Q: What does r²SCAN+D3(BJ) give for Al4Sb3P (P-43m)?
A: The polycrystalline shear modulus in the Voigt-Reuss-Hill approximation is 36.39 GPa, the isotropic Young's modulus in the Voigt–Reuss–Hill (VRH) scheme is 91.91 GPa, the single-crystal elastic constant C11 is 98.35 GPa, the single-crystal elastic constant C12 is 47.65 GPa and the single-crystal elastic constant C44 is 46.37 GPa.